RPBE//rev-vdW-DF2 predicts that the reaction Ru(Me-amd)2(CO)2* → Ru(Me-amd)2(CO)* + CO* on Ru(10-15) precovered with 5.9 CO per nm² (1.69 nm² cell, Me-amd: N,N'-dimethylacetamidinate) (remark: the saddle has no imaginary mode on a rigid slab; the reactant is unbound in this method, so this means little) has a barrier height from the adsorbed reactant to the transition state of 0.36 eV. r²SCAN+rVV10//rev-vdW-DF2 predicts that the reaction Rh(EtCp)(cod)* → Rh(cyclo[CCH2CH2CHCHCH2CH2CH])(EtCp)* + H* on Rh(211) precovered with 7.3 CO per nm² (1.78 nm² cell, cod: 1,5-cyclooctadiene) (remark: the same calculation in rev-vdW-DF2 missed its lab check on clean surfaces' barriers; the slab's lower magnetic state isn't used) has a barrier height from the adsorbed reactant to the transition state of 0.54 eV, an Ea,app (from the gas-phase reactant) of -2.19 eV and a transition-state energy relative to that on the clean surface, both referenced to the gas phase of 1.24 eV. optB88-vdW//rev-vdW-DF2 gives Si₂H₆* → SiH₃SiH₂* + H* on Ir(211) precovered with 1.6 hfac nm⁻² (1.82 nm² cell, hfac: hexafluoroacetylacetonate) (remark: the same calculation in rev-vdW-DF2 missed its lab check on clean surfaces' barriers; it may split as it lands) a barrier height from the adsorbed reactant to the transition state of 0.25 eV. optB88-vdW//rev-vdW-DF2 gives the decomposition of surface-bound CH₃CH₂I to surface-bound CH₂CH₂I and H on Mo(110) with 1.7 coadsorbed C₆H₆ per nm² (surface cell area 1.75 nm²) (remark: the same calculation in rev-vdW-DF2 missed its lab check on clean surfaces' barriers; the saddle is mainly another motion than the bond's breaking; a reactant or product has no intact minimum; further bonds break past the saddle) a barrier height from the adsorbed reactant to the transition state of 0.01 eV.